Calculated properties

With LDA, we obtain for a 2D sheet of NbSTe (R3m) (number of layers: 2) a density of electronic states g(E) within roughly 0.2 eV on either side of the Fermi level of 1.091 states/eV per atom. Calculations on the In6Al(100) surface (C2/m) (11.7 Å thick film) with r²SCAN+D3(BJ)-ATM (remark: doubtful) yield a density of electronic states g(E) within roughly 0.2 eV on either side of the Fermi level of 0.452 states/eV per atom. Calculations on the B20 nickel monosilicide(001) surface (P213) (11.2 Å thick film) with PBE yield a density of electronic states g(E) within roughly 0.2 eV on either side of the Fermi level of 0.343 states/eV per atom. With PBE+D3(BJ), we obtain for a 2D sheet of VSn2S6 (C2/m) (number of layers: 2) (remark: doubtful: the cells may differ in a second way, such as a distortion that only some of them made, so their differences needn't come from the stated change) a density of electronic states g(E) within roughly 0.2 eV on either side of the Fermi level of 0.256 states/eV per atom and a spin polarization near the Fermi level of 92.18 %.